ωB97M-V//r2SCAN+rVV10 predicts that the reaction O-H* + SiH3(NiPr2) → O-SiH3* + HNiPr2 (first ligand exchange) on a-Al2O3 with 7.2 OH/nm² (1.11 nm² cell) (remark: r2SCAN+rVV10 missed its lab check on barriers; one patch of a glass that a learned potential made) has an energy barrier measured from the adsorbed state of 0.36 eV, an apparent activation energy (TS relative to the separated reactants) of -0.59 eV, a barrier for the back reaction of the adsorbed products of 0.63 eV and an energetic span of the reaction path, desorption included (largest rise from any state to a later one) of 0.47 eV.
LDA predicts that Nd-doped rutile TiO2 with 1 Nd replacing Ti and 1 interstitial H per 16 formula units (lowest arrangement found, stress-free, space group P1, the ideal rutile cell's axes a ≤ b, single domain at 0 K and fixed strain) (remark: the same calculation in r2SCAN+rVV10 missed its lab check; the rutile cell is partly reconstructed; the rutile cell can't hold a distortion that may lower it; the cell is polar, so this may be a frozen ferroelectric's response; undoped rutile TiO2 comes out much too soft) has a lowest principal static dielectric constant of 100, a middle eigenvalue of ε_static of 139 and an ε_static (largest eigenvalue) of 201.
PBEsol ΔSCF on r2SCAN+rVV10 geometries predicts that a Ta atom (in C6H19N3OTa; bonded to O and 3 N, and to 2 O of the surface) of the adsorbed product of the step O-Ta(NMe2)4* + H2O → O-Ta(NMe2)3(OH)* + HNMe2 (earlier: Ta(NMe2)5 binds at O-H and loses NMe2 as HNMe2) on hydroxylated (-111) surface of monoclinic HfO2 with 2.3 terminal and 2.3 bridging OH groups per nm² (coverage 0.76 per nm²) (remark: its lab check passed, but had no case like this; its calibration, in a metal, may not carry over; the product may have lower forms; less sure for a transition metal in a compound) has an EB(Ta 4f7/2) (adsorbate-free surface E_vac = 0, calibrated to one experimental line) of 30.07 eV.
PW6B95-D3(BJ)//ωB97X-D3(BJ) predicts that the gas-phase ligand exchange MgCp2 + AlCl3 → MgCpCl + AlCpCl2 (remark: not checked against measurements) has a molar reaction enthalpy ΔrH at T = 298 K of 0.1 kJ mol⁻¹.
DD-RSH-CAM gives a substitutional Hf impurity at the Ti site (Hf_Ti) in rutile (TiO2) (remark: this charge state isn't settled) a Hf displacement from the ideal lattice site, charge state +2 of 0.10 Å.
RPBE//r2SCAN+rVV10 gives the removal of one surface atom as Rh(g) on N-covered Rh(111) at a coverage of 12.1 N atoms/nm², starting from the clean surface (0.75 nm² cell) (remark: not checked against measurements; a rebuilt layer, which a real surface needn't reach; an upper bound; r2SCAN+rVV10's magnetism here may be an artefact) an energy of removal at the most favourable site found, using surface ligands where any are needed of 5.73 eV.
r2SCAN gives antisite Si on the Hf sublattice (Si_Hf) in hafnon (HfSiO4) (net spin 1 μB at charge -1 and 0 μB at charge -2) (remark: such barriers missed their lab check, and real ones can be far lower) a height of the crossing point above the initial-state minimum in the configuration coordinate diagram, electron capture at q = -1 of 0.00 eV, a Marcus barrier for conduction-band electron capture by the -1 charge state of 0.01 eV and a Marcus hole-capture barrier, q = -2 of 1.88 eV.
RPBE ΔSCF on r2SCAN+rVV10 geometries predicts that a Zr atom (bonded to 3 N and 5 C, and to Si of the surface) of intact adsorbed ZrCp(NMe2)3 on clean (001)-oriented C54 TiSi2 surface (coverage 0.64 per nm²) (remark: its lab check passed, but had no case like this; the thin slab distorts; the surface is metastable, as it has a lower form; its calibration, in a metal, may not carry over; at best metastable, as a reacted form is lower; less sure for a transition metal in a compound) has an EB(Zr 3d5/2) (EF = 0, calibrated to one experimental line) of 180.89 eV.
HISS predicts that a Si dangling bond (backed by two Si and one Ge) with added F near the interface of HfO2/SiO2 on Si0.5Ge0.5(001) strained to Si (0.6 Å into the Si0.5Ge0.5 from interface 4, the lower (001) face of Si0.5Ge0.5 against SiO2) (remark: one site in one model; the site was built around H, so may be tight; a lower structure may be missing; not checked against measurements) has an E_pass (vs. F2 molecules, EF at Si0.5Ge0.5 midgap, exothermic if negative) of -4.84 eV and a passivation reaction energy (negative if exothermic) from HF, releasing 1/2 H2, Fermi level at mid-gap of Si0.5Ge0.5 of -1.79 eV.
r2SCAN+rVV10 gives a loss peak (mostly the umbrella of CH3 bonded to N) in the infrared difference spectrum (after less before, reacting groups only, field normal to the surface, 20 cm-1 line width) of the step SiMe3* → SiMe2* + Me* (earlier: SiMe3(NMe2) dissociates at its bond to NMe2) on bare Ir(111) (1.0 nm² cell) (remark: such values missed their lab check in r2SCAN+rVV10; the product may have lower forms) a harmonic frequency of 1440 cm-1.
r2SCAN with HSE06 band edges predicts that a substitutional Pt impurity at the Al site (Pt_Al) in Al7BN8 (space group #8) (an ordered alloy, on the 4b site with 4 N neighbours at a mean 1.90 Å, in the growth that favours it most, with chemical potentials relative to the elements of -0.25 eV for Pt and -2.23 eV for Al) (remark: the host itself is unstable; the chemical potentials are unsure; an unsure finite-size correction; not checked against measurements) has a charge-state +3 formation energy (EF at the VB maximum) of 1.40 eV and a charge-state -3 formation energy (EF at the VB maximum) of 14.22 eV.
r2SCAN with a full core hole predicts that an O atom (neighbours Ga at 1.85 Å (which has 4 O), Ga at 1.87 Å (4 O), In at 2.21 Å (5 O); 2.94 Å from the defect) at an O vacancy (charge 0; the missing O was bonded to 2 In and 1 Ga; nearest metals Ga at 1.8 Å, In at 1.8 Å, In at 2.7 Å, Ga at 2.9 Å and Zn at 3.3 Å) in a-InGaZnO4 at a low density of 5.53 g/cm³ (1 eV broadening, energy scale calibrated to ZnO's measured peak) (remark: not checked against measurements; a learned potential made the glass) has an O K-edge absorption cross section at the 1st of 4 peaks of 1.22 Mb, a σ_peak (O K-edge, 2nd of 4 peaks) of 0.71 Mb, a photoabsorption cross-section σ at the 3rd of 4 O K-edge peaks of 0.52 Mb and an oxygen K-edge X-ray absorption cross section at peak 4 of 4 of 0.46 Mb.
HSE06 (partly with r2SCAN force constants) + T-matrix gives a substitutional vanadium impurity at the C site in 3C-SiC (charge +1, 2 unpaired electrons, V relaxed off the site, like an interstitial beside a vacancy) (remark: not checked against measurements; the defect's scattering is probably a little low; a charged defect's resonance can depend on the cell's size; leaves out scattering by the defect's spin or reorientation) a first (lowest) phonon-scattering resonance frequency, from phase shifts, whether sharp or broad of 3.4 THz.
r2SCAN-D4/SMD//B3LYP-D4 predicts that the SiH(NH2)2-H + HO2⁻ reaction in water oxidizing the Si-H bond (cluster model of hydrogen-rich nitride or polysilazane) (3 further explicit waters, etchant at 1 mol/L, an alternative to the lowest path found, multistep oxidation) (remark: this method missed its lab check) has a Δ‡G at 25 °C (greatest increase from the reactants or any preceding local minimum) of 41.8 kJ mol⁻¹.
HSE06 ΔSCF on r2SCAN+rVV10 geometries gives an O atom (bonded to C and Al, and to Zr of the surface) of intact adsorbed AlMe2(OiPr) on hydroxylated monoclinic ZrO2(-111), with 4.5 bridging OH per nm² (coverage 0.75 per nm²) (remark: not checked against measurements; a bond of the surface opens) an O 1s XPS chemical shift vs. the O atom bonded to C and Al in gas-phase dimethylaluminium isopropoxide (DMAI) of -0.59 eV.
r2SCAN with semicore states gives an O atom (bonded to 1 In, 1 Ga and 1 Zn at 1.81 to 2.11 Å) in amorphous indium gallium zinc oxide with an atomic ratio of In:Ga:Zn = 2:1:2 (defect-free, quenched sample 6) (remark: such values missed their lab check; a learned potential made the glass) a nuclear quadrupole coupling constant C_Q of ¹⁷O of 4.71 MHz.
PBEsol (partly with r2SCAN force constants) + T-matrix and Boltzmann transport gives a substitutional Ru impurity at the Al site (Ru_Al) in zinc-blende AlP (charge +1, no free-carrier scattering, 1e20 defects/cm³) (remark: the same calculation in r2SCAN missed its lab check on dopants that give free carriers; the defect's scattering is probably a little low) a lattice contribution to the thermal conductivity at 200 K of 59.4 W/mK, a lattice contribution to the thermal conductivity at 400 K of 32.5 W/mK and a lattice contribution to the thermal conductivity at 600 K of 22.8 W/mK.
r2SCAN on r2SCAN+rVV10 geometries predicts that a surface Cu atom (bonded to 8 Cu, and to O of the adsorbate; level with the adsorbate-free surface's top heavy atom; one of 4 alike) beside intact adsorbed Mo(CO)6 on adsorbate-free Cu(100) (coverage 0.99 per nm²) (remark: at best metastable, as a reacted form is lower) has a Bader charge on Cu in the ground state of 0.14 e and a final-state partial charge on Cu from Bader analysis, including the charge of the core hole of 0.61 e.
rev-vdW-DF2 predicts that an ordered monolayer of the alcohol C18H38O (R-OH → RO* + ½ H2, R = octadecyl) on adsorbate-free NiAl(110) (remark: not checked against measurements; a small difference, which magnifies errors) has a grafting energy per additional molecule between grafting densities of 3.46 and 4.33 nm⁻² (negative = favourable) of -2.8 eV.
r2SCAN-D4/SMD//B3LYP-D4 predicts that the aqueous oxidation of the Ge-Sn bond of GeF3-SnH3 (a cluster model of GeSn) by HO2⁻ (3 further explicit waters, etchant at 1 mol/L, multistep oxidation) (remark: this method missed its lab check) has a Gibbs energy change ΔG for forming the prereaction complex from the separated reactants at 25 °C of 57.9 kJ mol⁻¹, a relative Gibbs energy of intermediate 1 (adduct, 25 °C, separated reactants = 0) of 14.3 kJ mol⁻¹, a relative free energy at 25 °C of the adduct formed as the second intermediate, with the sum of the isolated reactants set to zero of -30.7 kJ mol⁻¹, a G(TS3, Ge-O breaking) − ΣG(isolated reactants) at 25 °C of -26.0 kJ mol⁻¹, a G(INT3, adduct) − G(separated reactants) at 25 °C of -41.5 kJ mol⁻¹ and a Gibbs energy of the fourth transition state relative to the separated reactants (Sn-O forms, Ge-Sn breaks and Ge-O breaks, 25 °C) of -0.5 kJ/mol.
r2SCAN with half a core hole gives an O atom (neighbours Zn at 2.01 Å (which has 4 O), In at 2.11 Å (5 O), In at 2.20 Å (5 O), In at 2.32 Å (4 O); 3.29 Å from the defect) at an O vacancy (charge 0; the missing O was bonded to 3 In; nearest metals In at 1.4 Å, In at 2.1 Å, In at 2.4 Å, In at 3.3 Å and In at 3.3 Å) in amorphous ternary oxide containing indium and zinc in a mole ratio of 2 to 1 (1 eV broadening, energy scale calibrated to ZnO's measured peak) (remark: not checked against measurements; a learned potential made the glass) a peak photoabsorption cross section in the single-peaked O K-edge spectrum of 1.19 Mb.
transition-state theory on rev-vdW-DF2//r2SCAN+rVV10 predicts that the etch step (*O)SnF3 + H2O(g) → *OH + SnF3(OH)(g) (H2O breaking the last Sn-O back bond; once the site has reacted with 2 HF; Sn in place of the reacting Si atom; the site also has a dative bond to *OH) on OH-terminated SiO2(101) (α-cristobalite, single silanols, 4.9 OH nm⁻²) (1.63 nm² cell) (remark: r2SCAN+rVV10 missed its lab check on barriers; a higher saddle may lie on the way; other bonds change too; the products lie above the transition state; the saddle may be that of another motion) has a common logarithm of the rate in s⁻¹ per empty site for crossing the barrier from the gas at 1 Torr and 250 °C of 3.2, a common logarithm of the rate in s⁻¹ per empty site for crossing the barrier from the gas at 1 Torr and 600 °C of 2.9, a log10(k/s⁻¹) for barrier crossing from the adsorbed state at 25 °C of 0.0, a log10(k/s⁻¹) for barrier crossing from the adsorbed state at 250 °C of 6.1 and a log10(k/s⁻¹) for barrier crossing from the adsorbed state at 600 °C of 9.4.
PBEsol predicts that the band of the bend of SiH bonded to three Si (8 modes per cell) at the reacting site after the step SnCl4(g) → SnCl3* + Cl* (at two bonded surface atoms (bare Si and bare Si)) on otherwise hydrogen-terminated Si(110) surface (1.3 nm² cell) (remark: the product may have lower forms) has a harmonic vibrational frequency (intensity-weighted average) of 587 cm-1.
r2SCAN gives an O atom (bonded to 3 In and 1 Zn; 3.80 Å from the defect) at an O vacancy holding one H (charge +1; as H on metal; the missing O was bonded to 4 Zn; nearest metals Zn at 1.8 Å, Zn at 1.8 Å, Zn at 2.0 Å, Zn at 2.4 Å and Zn at 3.1 Å) in amorphous ternary oxide containing indium and zinc in a mole ratio of 1 to 2 (remark: such values missed their lab check; a learned potential made the glass) a nuclear quadrupole coupling constant C_Q of ¹⁷O of 2.76 MHz and an EFG asymmetry parameter η of 0.70.
transition-state theory on r2SCAN+rVV10 with RPBE's prefactor predicts that a single Mo adatom at a B step (with a triangular microfacet) of fcc Co(111) (remark: this method missed its lab check on barriers; the adatom is metastable, as it's lower once it enters or rearranges the surface; functionals disagree on its spin) has a rate constant k(25 °C) per path for hops along the step's lower edge of 9.2e+09 s⁻¹ and a rate constant k(100 °C) per path for hops along the step's lower edge of 2.4e+10 s⁻¹.
DD-r2SCAN predicts that Y on In's site in bixbyite In2O3 (space group Ia-3) (on the In site with 6 O neighbours at a mean 2.19 Å, net spin 1 μB at charge +1 and 0 μB at charge 0) (remark: the host also self-traps holes; such values missed their lab check) has a vertical photoionisation energy for hole release from charge state +1 of 1.97 eV.
r2SCAN predicts that an In atom (bonded to 5 O; to 6 O without the defect; 3.12 Å from the defect) at an O vacancy (charge 0; the missing O was bonded to 3 Ga; nearest metals Ga at 1.5 Å, Ga at 1.6 Å, Ga at 2.6 Å, In at 3.1 Å and Ga at 3.4 Å) in amorphous ternary oxide containing indium and gallium in a mole ratio of 1 to 2 (remark: not checked against measurements; a learned potential made the glass; with the core hole its sign may differ) has a ΔEB(In 1s, initial state) with respect to the pristine-film In average of -0.06 eV and an initial-state chemical shift of the In 1s XPS binding energy from the same atom's defect-free value of 0.16 eV.
HSE06 predicts that B on Mg's site next to Ti on Mg's site in MgO (space group Fm-3m) (charge -1, spin 1, about Cs symmetry, nucleus: O with 1 B at 1.35 Å, 4 Mg at 2.02 to 2.26 Å and 1 Ti at 2.28 Å, 2.28 Å from the atom with the most spin) has an isotropic ¹⁷O hyperfine constant A_iso of -9.99 MHz, a uniaxial hyperfine constant b of the oxygen-17 nucleus (A∥ = a + 2b) of 3.01 MHz, a CQ(¹⁷O) of 0.81 MHz, an EFG asymmetry parameter η of 0.10, a spin density integrated over the atom's Voronoi cell of 0.055 electrons and a site-projected net spin of s character (PAW sphere) of 0.002 electrons.
harmonic transition-state theory on rev-vdW-DF2 predicts that the elementary step Si2H6(ads) + I(ads) → SiH3SiH2(ads) + HI(ads) on tetragonal MoSi2(112) (Si termination) precovered with 5.6 I nm⁻² (1.24 nm² cell) (remark: this method missed its lab check on clean surfaces' barriers; the surface itself rearranges; the layer rearranges into a higher form than its reference, and a lower one may exist; the search may have missed a lower arrangement of the layer) has a log10(kf/s⁻¹) at 200 °C, per site at unit coverages of -1.0, a log10(kf/s⁻¹) at 300 °C, per site at unit coverages of 1.3, a log10(kf/s⁻¹) at 400 °C, per site at unit coverages of 2.9 and a log10(k_rev/s⁻¹) at 300 °C, per site at unit coverages of 4.9.
rev-vdW-DF2 gives an ordered monolayer of the thiol C4H10S (R-SH → RS* + H*, R = butyl, H* on a surface anion) on unpassivated (110) face of rutile-structured GeO2 (remark: not checked against measurements; sensitive to the slab's thickness; a small difference, which magnifies errors) a grafting energy per additional molecule between grafting densities of 2.80 and 3.74 nm⁻² (negative = favourable) of -0.6 eV.
r2SCAN predicts that a regular Si–O bond in the interfacial region of Al2O3 on Si(001) (0.0 Å into the Si from interface 1, the upper (001) face of Si against Al2O3, total charge 0, reaction: Si-O + HF → Si-F + H-O) (remark: one path at one site in one model; only H's modes are counted, with one too many at the saddle; not checked against measurements) has a ΔZPE of the forward barrier for H of -0.042 eV, a ZPE correction to Ea,fwd with D in place of H of -0.030 eV, a zero-point vibrational energy correction to the reverse activation barrier, ordinary hydrogen (¹H) of -0.075 eV, a ΔZPE‡_rev (D) of -0.053 eV, a reaction-energy shift from zero-point motion for ¹H of 0.033 eV and a difference in zero-point energy between products and reactants, with deuterium of 0.023 eV.
r2SCAN+rVV10 predicts that the reaction N-H* + AlH3(NEtMe2) → N-AlH2(NEtMe2)* + H2 (first ligand exchange) on (NH2 + H)/AlN(10-10) at a coverage of one NH2 on each surface Al and one H on each surface N (0.93 nm² cell) (remark: not checked against measurements) has an initial-state adsorption energy ΔE_ads (negative if energetically favourable) of -1.01 eV, a reaction energy from separated reactants to separated products of -1.01 eV, an energy of the adsorbed products relative to the separated reactants, prior to desorption of -1.07 eV and a ΔE for desorption of the volatile product of 0.06 eV.